Computed values

We ran ωB97X-D3(BJ) on the bimolecular gas-phase exchange GaH2(CH3) + BH3 → GaH3 + BH2CH3 and found that its r(Ga–C) of the reacting bond in the first reactant is 1.96 Å, its BO_Mayer(Ga–C) of the reacting bond in reactant 1 is 1.04, its Ga Hirshfeld charge (first reactant) is 0.43 e, its B–H interatomic distance for the bond undergoing reaction in the second reactant is 1.20 Å, its Mayer bond order in reactant 2 of the B–H bond involved in the reaction is 0.98 and its Hirshfeld partial charge on the B atom of the second reactant is 0.18 e.